Calculations on the recoil ejection of Al from the surface of AlN(0001), with three F for every four top Al atoms (kick along the outward normal to the Al atom, which has 3 Al-N and 2 Al-F bonds to the surface and lies 1.69 Å below the highest atom, 1.00 nm² cell at 0 K, one trajectory after a recoil of 18.23 eV) with r2SCAN molecular dynamics yield a mag. moment on the Al (atomic spheres, 4.78 fs) of 0.00 Bohr magnetons, a mag. moment on the Al (atomic spheres, 9.96 fs) of 0.00 Bohr magnetons, a mag. moment on the Al (atomic spheres, 14.83 fs) of 0.24 Bohr magnetons, a mag. moment on the Al (atomic spheres, 21.13 fs) of 0.29 Bohr magnetons, a mag. moment on the Al (atomic spheres, 26.78 fs) of 0.11 Bohr magnetons and a mag. moment on the Al (atomic spheres, 34.02 fs) of 0.00 Bohr magnetons. With PBEsol ΔSCF on r2SCAN+rVV10 geometries, we obtain for an O atom (bonded to H and C, and to Mg of the surface; donating an H bond to O) of intact adsorbed iPrOH on bare MgO(100) (coverage 0.71 per nm²) (remark: not checked against measurements) an O 1s CLS relative to the O bonded to H and C in gas-phase isopropanol (iPrOH) of -1.41 eV. With r2SCAN+rVV10, we obtain for a Si atom (in F3Si; bonded to 3 F, and to O of the surface) of reacted SiF4 (split into F3Si (on O and Ti) and F (on Ti)) on pristine anatase TiO2(101) (θ = 0.86 nm⁻²) (remark: other products may be lower) a shortest Si–F bond length of 1.56 Å, a Si-F bond length (max) of 1.60 Å, an adsorbate–substrate bond distance d(Si–O) of 1.60 Å and a height along the surface normal, measured from the adsorbate-free slab's topmost heavy atom of 1.5 Å. Calculations on lone Ru adatom on a suspended h-BN sheet, one layer thick, with one SW defect (binding site reached from above, in-plane periodic sheet, 72 atoms per cell excluding the adatom) with r2SCAN+rVV10 (remark: the atom heals the defect) yield a HOMO energy relative to the vacuum level on the atom's side of -4.57 eV. With hybrid DFT (HSE06), we obtain for Be on Si's site next to interstitial O in 4H-SiC (space group P63mc) (in its lowest form at each charge) (remark: not checked against measurements) a relaxation volume in charge state -1 with the Fermi level at the valence band maximum of 8.2 Å^3, a trace of the relaxation volume tensor for q = -1, EF at the CBM of 7.9 Å^3, a strain derivative of the defect formation energy, dE_f/dε, for biaxial tension in the (001) plane, q = -1, EF at the VBM of -177 meV/%, a minimum ∂E_form/∂ε over orientations, uniaxial tension along [100] with lateral relaxation, charge state -1, Fermi level at Ev of -106 meV/% and a maximum strain derivative of the defect formation energy over orientations, uniaxial tension along [100], charge state -1, Fermi level at the VBM of 2 meV/%. With r2SCAN with a full core hole, we obtain for an O atom (neighbours Zn at 1.89 Å (which has 4 O), Zn at 1.98 Å (4 O), In at 2.04 Å (5 O)) in amorphous In-Ga-Zn oxide (In:Ga:Zn = 1:3:2) (defect-free, quenched sample 8, 1 eV broadening, energy scale calibrated to ZnO's measured peak) (remark: not checked against measurements; a learned potential made the glass) an absolute height of the 1st of 3 peaks in the oxygen K-edge absorption spectrum of 0.85 Mb, an oxygen K-edge photoabsorption cross section at peak 2 of 3 of 0.69 Mb and a σ_peak (O K-edge XAS, peak 3 of 3) of 0.80 Mb. With r2SCAN with HSE06 band edges, we obtain for rhodium substituting for hafnium in HfZrO4 (space group Cmmm) (best-case growth conditions for incorporation, μ_Rh = -0.32 eV and μ_Hf = -8.85 eV with the elemental standard states as zero) (remark: the host itself is unstable; the chemical potentials are unsure; not checked against measurements) a formation energy in the +2 charge state with the Fermi level at the valence band maximum of -0.80 eV, a formation energy in the +1 charge state with the Fermi level at the valence band maximum of -0.19 eV, a formation energy in the 0 charge state with the Fermi level at the valence band maximum of 1.08 eV, a formation energy in the -1 charge state with the Fermi level at the valence band maximum of 2.97 eV, a formation energy in the -2 charge state with the Fermi level at the valence band maximum of 6.86 eV and a formation energy in the -3 charge state with the Fermi level at the valence band maximum of 11.09 eV. With B2GP-PLYP-D3(BJ)//ωB97X-D3(BJ), we obtain for gaseous MnCp(CO)(PH3) (name: carbonyl(cyclopentadienyl)(phosphine)manganese) (remark: not checked against measurements; spin-contaminated) an anion vertical electron detachment energy (VEDE) of 1.17 eV. Calculations on the etch reaction LaCl3(s) + NMe3(g) → LaCl3(NMe3)(g) of LaCl3 (bulk) (space group P63/m) with r2SCAN+rVV10 yield a ΔE_rxn per atom removed (overall reaction) of 2.01 eV. With DFT (r2SCAN), we obtain for a Si dangling bond (backed by two Si and one O) with Al in place of the Si near the interface of SiO2 on Si0.75Ge0.25(001) strained to Si (located in Si0.75Ge0.25, interface 2 at a distance of 0.8 Å) (remark: one site in one model; not checked against measurements) a passivation reaction energy (negative if exothermic) exchanging atoms with fcc Al and Si (Fermi level at mid-gap of Si0.75Ge0.25) of -1.16 eV. With r2SCAN+rVV10, we obtain for the reaction H2S(g) → SH* + H* (dissociative adsorption) at the two atoms of one dimer (bare As and bare As) on adsorbate-free InAs(001)-β2(2×4) (dimer in the top layer, surface cell of 2.96 nm²) (remark: not checked against measurements) an adsorption energy before reaction, E(adsorbed) − E(separated) of -0.69 eV and an overall reaction energy, from the separated reactants to the product of 0.13 eV. With r2SCAN with half a core hole, we obtain for an O atom (of a hydroxyl; neighbours Ga at 1.93 Å (which has 5 O), Zn at 2.08 Å (5 O), Zn at 2.16 Å (5 O); H at 0.973 Å; 0.97 Å from the defect) at interstitial H (charge +1; as a hydroxyl; nearest metals Zn at 2.4 Å, Ga at 2.4 Å, Ga at 2.5 Å, Zn at 2.6 Å and Ga at 2.7 Å) in gallium zinc oxide (amorphous, 2 Ga per 1 Zn) (1 eV line broadening, absolute energy scale set by the measured peak of ZnO) (remark: not checked against measurements; a learned potential made the glass) an absolute height of the 1st of 2 peaks in the oxygen K-edge absorption spectrum of 1.25 Mb and an oxygen K-edge photoabsorption cross section at peak 2 of 2 of 1.42 Mb.